Computed values

When the (11-22) surface of Nb10Ge7 (space group P-31m) is calculated with r²SCAN, the work function Φ is 4.25 eV.
When the cesium scandium hafnium nitride CsScHf₃N₅ (space group R3m) is calculated with r²SCAN, the enthalpy of formation is -1.70 eV atom⁻¹.
When the zirconium nitride Zr₃N₂ (space group Fddd) is calculated with r²SCAN, the mass density is 6.85 g/cc, the decomposition energy ΔE_d (compound minus competing phases) is 8 meV atom⁻¹, the cohesive energy of the solid is 6.93 eV atom⁻¹ and the electronic density of states at the Fermi level N(E_F) is 0.37 per eV per atom.
When Fe5Si3 (space group Cmmm) is calculated with r²SCAN, the magnetization M is 0.00 μB/atom. In the lab, Fe5Si3 (D8_8 (Mn5Si3 type), P63/mcm) shows a saturation moment per atom of 0.606 μB (0 K).
We ran r²SCAN on the cesium gadolinium fluoride CsGdF₄ (space group P2₁/m) and found that its degree of elongation of the equilibrium particle shape is 1.11, its equilibrium crystal shape (ECS) flatness is 1.44, its Wulff area ratio A_{hkl}/A_total for the dominant form is 29 %, its ΔE_f (5 nm particle) is -3.862 eV atom⁻¹ and its sphericity of the Wulff shape is 0.90.
When Zr4PbB2N2 (space group P-6m2) is calculated with GGA-PBEsol, the shear modulus is 110 GPa and the E-modulus is 275 GPa.
When the hafnium tantalum molybdenum carbide HfTaMoC₃ (space group Cmcm) is calculated with r²SCAN, the enthalpy of formation is -0.65 eV atom⁻¹.
We ran r2SCAN+rVV10 on chalcopyrite CuGaS2 (space group I-42d) and found that its magnetization M is 0.00 μB/atom.